Simulation summary

1. gaseous ReI, name: rhenium monoiodide: binary-encounter-Bethe (BEB) theory on Hartree-Fock orbitals with an ωB97M-V threshold (remark: not checked against measurements; Hartree-Fock's electronic state may differ from DFT's; a ground state's spin is unsure) total electron-impact ionization cross section at 50 eV 11.0 Å², total electron-impact ionization cross section at 70 eV 10.8 Å², total electron-impact ionization cross section at 100 eV 9.97 Å², total electron-impact ionization cross section at 200 eV 7.43 Å², total electron-impact ionization cross section at 500 eV 4.18 Å², total electron-impact ionization cross section at 1000 eV 2.50 Å²
2. gaseous SiH(NH2)2, name: diamidohydridosilicon: binary-encounter-Bethe (BEB) theory on Hartree-Fock orbitals with an ωB97M-V threshold (remark: not checked against measurements) total electron-impact ionization cross section at 50 eV 8.50 Å², total electron-impact ionization cross section at 70 eV 8.86 Å², total electron-impact ionization cross section at 100 eV 8.53 Å², total electron-impact ionization cross section at 200 eV 6.66 Å², total electron-impact ionization cross section at 500 eV 3.86 Å², total electron-impact ionization cross section at 1000 eV 2.33 Å²
3. gaseous SnH2(tBu), name: (tert-butyl)dihydridotin: binary-encounter-Bethe (BEB) theory on Hartree-Fock orbitals with an ωB97M-V threshold (remark: not checked against measurements) total electron-impact ionization cross section at 50 eV 15.2 Å², total electron-impact ionization cross section at 70 eV 15.6 Å², total electron-impact ionization cross section at 100 eV 14.9 Å², total electron-impact ionization cross section at 200 eV 11.4 Å², total electron-impact ionization cross section at 500 eV 6.49 Å², total electron-impact ionization cross section at 1000 eV 3.89 Å²
4. gaseous AlMe2(NEt2), name: (diethylamido)dimethylaluminium: binary-encounter-Bethe (BEB) theory on Hartree-Fock orbitals with an ωB97M-V threshold (remark: not checked against measurements) total electron-impact ionization cross section at 50 eV 20.8 Å², total electron-impact ionization cross section at 70 eV 22.0 Å², total electron-impact ionization cross section at 100 eV 21.3 Å², total electron-impact ionization cross section at 200 eV 16.7 Å², total electron-impact ionization cross section at 500 eV 9.68 Å², total electron-impact ionization cross section at 1000 eV 5.84 Å²
5. gaseous CoCp(OH2), name: aqua(cyclopentadienyl)cobalt: binary-encounter-Bethe (BEB) theory on Hartree-Fock orbitals with an ωB97M-V threshold (remark: not checked against measurements; Hartree-Fock's electronic state may differ from DFT's) total electron-impact ionization cross section at 50 eV 16.0 Å², total electron-impact ionization cross section at 70 eV 17.2 Å², total electron-impact ionization cross section at 100 eV 17.2 Å², total electron-impact ionization cross section at 200 eV 14.4 Å², total electron-impact ionization cross section at 500 eV 8.95 Å², total electron-impact ionization cross section at 1000 eV 5.58 Å²
6. gaseous Ga(EtCp)Me, name: (ethylcyclopentadienyl)(methyl)gallium: binary-encounter-Bethe (BEB) theory on Hartree-Fock orbitals with an ωB97M-V threshold (remark: not checked against measurements) total electron-impact ionization cross section at 50 eV 21.2 Å², total electron-impact ionization cross section at 70 eV 22.3 Å², total electron-impact ionization cross section at 100 eV 21.6 Å², total electron-impact ionization cross section at 200 eV 17.1 Å², total electron-impact ionization cross section at 500 eV 10.2 Å², total electron-impact ionization cross section at 1000 eV 6.24 Å²
7. gaseous AlH(OSiH3), name: hydrido(siloxo)aluminium: binary-encounter-Bethe (BEB) theory on Hartree-Fock orbitals with an ωB97M-V threshold (remark: not checked against measurements) total electron-impact ionization cross section at 50 eV 8.65 Å², total electron-impact ionization cross section at 70 eV 8.85 Å², total electron-impact ionization cross section at 100 eV 8.38 Å², total electron-impact ionization cross section at 200 eV 6.40 Å², total electron-impact ionization cross section at 500 eV 3.66 Å², total electron-impact ionization cross section at 1000 eV 2.19 Å²
8. gaseous Ru(allyl)I(CO)2, name: (allyl)dicarbonyliodoruthenium: binary-encounter-Bethe (BEB) theory on Hartree-Fock orbitals with an ωB97M-V threshold (remark: not checked against measurements; Hartree-Fock's electronic state may differ from DFT's) total electron-impact ionization cross section at 50 eV 20.7 Å², total electron-impact ionization cross section at 70 eV 21.8 Å², total electron-impact ionization cross section at 100 eV 21.3 Å², total electron-impact ionization cross section at 200 eV 17.1 Å², total electron-impact ionization cross section at 500 eV 10.1 Å², total electron-impact ionization cross section at 1000 eV 6.18 Å²
9. gaseous SnH2(NMe2)2, name: bis(dimethylamido)dihydridotin: binary-encounter-Bethe (BEB) theory on Hartree-Fock orbitals with an ωB97M-V threshold (remark: not checked against measurements) total electron-impact ionization cross section at 50 eV 19.0 Å², total electron-impact ionization cross section at 70 eV 20.1 Å², total electron-impact ionization cross section at 100 eV 19.4 Å², total electron-impact ionization cross section at 200 eV 15.3 Å², total electron-impact ionization cross section at 500 eV 8.87 Å², total electron-impact ionization cross section at 1000 eV 5.35 Å²
10. gaseous SiPh(OMe)2, name: dimethoxo(phenyl)silicon: binary-encounter-Bethe (BEB) theory on Hartree-Fock orbitals with an ωB97M-V threshold (remark: not checked against measurements) total electron-impact ionization cross section at 50 eV 21.9 Å², total electron-impact ionization cross section at 70 eV 23.5 Å², total electron-impact ionization cross section at 100 eV 23.1 Å², total electron-impact ionization cross section at 200 eV 18.5 Å², total electron-impact ionization cross section at 500 eV 11.0 Å², total electron-impact ionization cross section at 1000 eV 6.68 Å²
11. gaseous NbO, name: niobium monoxide: binary-encounter-Bethe (BEB) theory on Hartree-Fock orbitals with an ωB97M-V threshold (remark: not checked against measurements; Hartree-Fock's electronic state may differ from DFT's) total electron-impact ionization cross section at 50 eV 6.71 Å², total electron-impact ionization cross section at 70 eV 6.87 Å², total electron-impact ionization cross section at 100 eV 6.60 Å², total electron-impact ionization cross section at 200 eV 5.26 Å², total electron-impact ionization cross section at 500 eV 3.13 Å², total electron-impact ionization cross section at 1000 eV 1.91 Å²
12. gaseous Ni(CO)3(SMe2), name: tricarbonyl(dimethyl sulfide)nickel: binary-encounter-Bethe (BEB) theory on Hartree-Fock orbitals with an ωB97M-V threshold (remark: not checked against measurements; its ionization threshold is unsure; Hartree-Fock's electronic state may differ from DFT's) total electron-impact ionization cross section at 50 eV 16.2 Å², total electron-impact ionization cross section at 70 eV 18.3 Å², total electron-impact ionization cross section at 100 eV 18.9 Å², total electron-impact ionization cross section at 200 eV 16.6 Å², total electron-impact ionization cross section at 500 eV 10.6 Å², total electron-impact ionization cross section at 1000 eV 6.70 Å²
13. gaseous GaHEt, name: ethylhydridogallium: binary-encounter-Bethe (BEB) theory on Hartree-Fock orbitals with an ωB97M-V threshold (remark: not checked against measurements) total electron-impact ionization cross section at 50 eV 9.11 Å², total electron-impact ionization cross section at 70 eV 9.47 Å², total electron-impact ionization cross section at 100 eV 9.10 Å², total electron-impact ionization cross section at 200 eV 7.19 Å², total electron-impact ionization cross section at 500 eV 4.34 Å², total electron-impact ionization cross section at 1000 eV 2.70 Å²
14. gaseous Hguan, name: N,N'-diisopropyl-N'',N''-dimethylguanidine: binary-encounter-Bethe (BEB) theory on Hartree-Fock orbitals with an ωB97M-V threshold (remark: not checked against measurements) total electron-impact ionization cross section at 50 eV 26.8 Å², total electron-impact ionization cross section at 70 eV 28.8 Å², total electron-impact ionization cross section at 100 eV 28.4 Å², total electron-impact ionization cross section at 200 eV 22.8 Å², total electron-impact ionization cross section at 500 eV 13.5 Å², total electron-impact ionization cross section at 1000 eV 8.17 Å²
15. gaseous Ti(OtBu)3, name: tris(tert-butoxo)titanium: binary-encounter-Bethe (BEB) theory on Hartree-Fock orbitals with an ωB97M-V threshold (remark: not checked against measurements; Hartree-Fock's electronic state may differ from DFT's) total electron-impact ionization cross section at 50 eV 35.3 Å², total electron-impact ionization cross section at 70 eV 38.3 Å², total electron-impact ionization cross section at 100 eV 38.0 Å², total electron-impact ionization cross section at 200 eV 30.9 Å², total electron-impact ionization cross section at 500 eV 18.5 Å², total electron-impact ionization cross section at 1000 eV 11.3 Å²
16. gaseous InH2(AsH3), name: (arsine)dihydridoindium: binary-encounter-Bethe (BEB) theory on Hartree-Fock orbitals with an ωB97M-V threshold (remark: not checked against measurements) total electron-impact ionization cross section at 50 eV 10.3 Å², total electron-impact ionization cross section at 70 eV 10.3 Å², total electron-impact ionization cross section at 100 eV 9.70 Å², total electron-impact ionization cross section at 200 eV 7.44 Å², total electron-impact ionization cross section at 500 eV 4.34 Å², total electron-impact ionization cross section at 1000 eV 2.64 Å²
17. gaseous TaClBr, name: bromochlorotantalum: binary-encounter-Bethe (BEB) theory on Hartree-Fock orbitals with an ωB97M-V threshold (remark: not checked against measurements; Hartree-Fock's electronic state may differ from DFT's; a ground state's spin is unsure) total electron-impact ionization cross section at 50 eV 12.5 Å², total electron-impact ionization cross section at 70 eV 12.7 Å², total electron-impact ionization cross section at 100 eV 11.9 Å², total electron-impact ionization cross section at 200 eV 9.02 Å², total electron-impact ionization cross section at 500 eV 5.12 Å², total electron-impact ionization cross section at 1000 eV 3.06 Å²
18. gaseous Mo(CO)4(OH2), name: aquatetracarbonylmolybdenum: binary-encounter-Bethe (BEB) theory on Hartree-Fock orbitals with an ωB97M-V threshold (remark: not checked against measurements; Hartree-Fock's electronic state may differ from DFT's) total electron-impact ionization cross section at 50 eV 16.6 Å², total electron-impact ionization cross section at 70 eV 18.2 Å², total electron-impact ionization cross section at 100 eV 18.4 Å², total electron-impact ionization cross section at 200 eV 15.5 Å², total electron-impact ionization cross section at 500 eV 9.56 Å², total electron-impact ionization cross section at 1000 eV 5.92 Å²
19. gaseous GeH2Et, name: ethyldihydridogermanium: binary-encounter-Bethe (BEB) theory on Hartree-Fock orbitals with an ωB97M-V threshold (remark: not checked against measurements) total electron-impact ionization cross section at 50 eV 9.75 Å², total electron-impact ionization cross section at 70 eV 10.0 Å², total electron-impact ionization cross section at 100 eV 9.45 Å², total electron-impact ionization cross section at 200 eV 7.18 Å², total electron-impact ionization cross section at 500 eV 4.07 Å², total electron-impact ionization cross section at 1000 eV 2.43 Å²
20. gaseous MoCl2(PMe3), name: dichloro(trimethylphosphine)molybdenum: binary-encounter-Bethe (BEB) theory on Hartree-Fock orbitals with an ωB97M-V threshold (remark: not checked against measurements; Hartree-Fock's electronic state may differ from DFT's) total electron-impact ionization cross section at 50 eV 22.3 Å², total electron-impact ionization cross section at 70 eV 23.3 Å², total electron-impact ionization cross section at 100 eV 22.4 Å², total electron-impact ionization cross section at 200 eV 17.5 Å², total electron-impact ionization cross section at 500 eV 10.1 Å², total electron-impact ionization cross section at 1000 eV 6.10 Å²
21. gaseous B(AsH3), name: (arsine)boron: binary-encounter-Bethe (BEB) theory on Hartree-Fock orbitals with an ωB97M-V threshold (remark: not checked against measurements) total electron-impact ionization cross section at 50 eV 8.07 Å², total electron-impact ionization cross section at 70 eV 7.94 Å², total electron-impact ionization cross section at 100 eV 7.26 Å², total electron-impact ionization cross section at 200 eV 5.27 Å², total electron-impact ionization cross section at 500 eV 2.89 Å², total electron-impact ionization cross section at 1000 eV 1.70 Å²
22. gaseous V(NH2), name: amidovanadium: binary-encounter-Bethe (BEB) theory on Hartree-Fock orbitals with an ωB97M-V threshold (remark: not checked against measurements; Hartree-Fock's electronic state may differ from DFT's) total electron-impact ionization cross section at 50 eV 6.91 Å², total electron-impact ionization cross section at 70 eV 7.04 Å², total electron-impact ionization cross section at 100 eV 6.76 Å², total electron-impact ionization cross section at 200 eV 5.40 Å², total electron-impact ionization cross section at 500 eV 3.25 Å², total electron-impact ionization cross section at 1000 eV 2.00 Å²
23. gaseous Mo(NMe2)3, name: tris(dimethylamido)molybdenum: binary-encounter-Bethe (BEB) theory on Hartree-Fock orbitals with an ωB97M-V threshold (remark: not checked against measurements; Hartree-Fock's electronic state may differ from DFT's) total electron-impact ionization cross section at 50 eV 26.5 Å², total electron-impact ionization cross section at 70 eV 28.2 Å², total electron-impact ionization cross section at 100 eV 27.6 Å², total electron-impact ionization cross section at 200 eV 22.1 Å², total electron-impact ionization cross section at 500 eV 13.0 Å², total electron-impact ionization cross section at 1000 eV 7.92 Å²
24. gaseous Zn(iPr), name: isopropylzinc: binary-encounter-Bethe (BEB) theory on Hartree-Fock orbitals with an ωB97M-V threshold (remark: not checked against measurements) total electron-impact ionization cross section at 50 eV 11.1 Å², total electron-impact ionization cross section at 70 eV 11.6 Å², total electron-impact ionization cross section at 100 eV 11.2 Å², total electron-impact ionization cross section at 200 eV 9.05 Å², total electron-impact ionization cross section at 500 eV 5.54 Å², total electron-impact ionization cross section at 1000 eV 3.47 Å²
25. gaseous Rh(acac)3, name: tris(acetylacetonato)rhodium: binary-encounter-Bethe (BEB) theory on Hartree-Fock orbitals with an ωB97M-V threshold (remark: not checked against measurements; Hartree-Fock's electronic state may differ from DFT's) total electron-impact ionization cross section at 50 eV 42.1 Å², total electron-impact ionization cross section at 70 eV 45.9 Å², total electron-impact ionization cross section at 100 eV 45.9 Å², total electron-impact ionization cross section at 200 eV 37.9 Å², total electron-impact ionization cross section at 500 eV 23.0 Å², total electron-impact ionization cross section at 1000 eV 14.1 Å²
26. gaseous Ru(acac)(CO), name: (acetylacetonato)(carbonyl)ruthenium: binary-encounter-Bethe (BEB) theory on Hartree-Fock orbitals with an ωB97M-V threshold (remark: not checked against measurements; Hartree-Fock's electronic state may differ from DFT's) total electron-impact ionization cross section at 50 eV 19.8 Å², total electron-impact ionization cross section at 70 eV 21.6 Å², total electron-impact ionization cross section at 100 eV 21.6 Å², total electron-impact ionization cross section at 200 eV 18.0 Å², total electron-impact ionization cross section at 500 eV 10.9 Å², total electron-impact ionization cross section at 1000 eV 6.74 Å²
27. gaseous MoCp(NH2)2, name: diamido(cyclopentadienyl)molybdenum: binary-encounter-Bethe (BEB) theory on Hartree-Fock orbitals with an ωB97M-V threshold (remark: not checked against measurements; Hartree-Fock's electronic state may differ from DFT's; a ground state's spin is unsure) total electron-impact ionization cross section at 50 eV 19.9 Å², total electron-impact ionization cross section at 70 eV 21.1 Å², total electron-impact ionization cross section at 100 eV 20.6 Å², total electron-impact ionization cross section at 200 eV 16.4 Å², total electron-impact ionization cross section at 500 eV 9.70 Å², total electron-impact ionization cross section at 1000 eV 5.89 Å²
28. gaseous Ru(CO)2(PH3), name: dicarbonyl(phosphine)ruthenium: binary-encounter-Bethe (BEB) theory on Hartree-Fock orbitals with an ωB97M-V threshold (remark: not checked against measurements; Hartree-Fock's electronic state may differ from DFT's) total electron-impact ionization cross section at 50 eV 15.2 Å², total electron-impact ionization cross section at 70 eV 16.1 Å², total electron-impact ionization cross section at 100 eV 15.9 Å², total electron-impact ionization cross section at 200 eV 12.9 Å², total electron-impact ionization cross section at 500 eV 7.78 Å², total electron-impact ionization cross section at 1000 eV 4.76 Å²
29. gaseous Cu(dmap), name: (1-dimethylamino-2-propoxo)copper: binary-encounter-Bethe (BEB) theory on Hartree-Fock orbitals with an ωB97M-V threshold (remark: not checked against measurements; its ionization threshold is unsure; Hartree-Fock's electronic state may differ from DFT's) total electron-impact ionization cross section at 50 eV 16.8 Å², total electron-impact ionization cross section at 70 eV 18.7 Å², total electron-impact ionization cross section at 100 eV 19.1 Å², total electron-impact ionization cross section at 200 eV 16.5 Å², total electron-impact ionization cross section at 500 eV 10.5 Å², total electron-impact ionization cross section at 1000 eV 6.60 Å²
30. gaseous BaH2, name: barium dihydride: binary-encounter-Bethe (BEB) theory on Hartree-Fock orbitals with an ωB97M-V threshold (remark: not checked against measurements; too low, as an outer core shell is left out) total electron-impact ionization cross section at 50 eV 7.48 Å², total electron-impact ionization cross section at 70 eV 6.74 Å², total electron-impact ionization cross section at 100 eV 5.74 Å², total electron-impact ionization cross section at 200 eV 3.80 Å², total electron-impact ionization cross section at 500 eV 1.95 Å², total electron-impact ionization cross section at 1000 eV 1.12 Å²
31. gaseous Al(nPr)Cl, name: chloro(propyl)aluminium: binary-encounter-Bethe (BEB) theory on Hartree-Fock orbitals with an ωB97M-V threshold (remark: not checked against measurements) total electron-impact ionization cross section at 50 eV 14.0 Å², total electron-impact ionization cross section at 70 eV 14.5 Å², total electron-impact ionization cross section at 100 eV 13.8 Å², total electron-impact ionization cross section at 200 eV 10.6 Å², total electron-impact ionization cross section at 500 eV 6.04 Å², total electron-impact ionization cross section at 1000 eV 3.62 Å²
32. gaseous SiMe2(OSiH3), name: dimethyl(siloxo)silicon: binary-encounter-Bethe (BEB) theory on Hartree-Fock orbitals with an ωB97M-V threshold (remark: not checked against measurements) total electron-impact ionization cross section at 50 eV 13.5 Å², total electron-impact ionization cross section at 70 eV 14.2 Å², total electron-impact ionization cross section at 100 eV 13.7 Å², total electron-impact ionization cross section at 200 eV 10.7 Å², total electron-impact ionization cross section at 500 eV 6.19 Å², total electron-impact ionization cross section at 1000 eV 3.73 Å²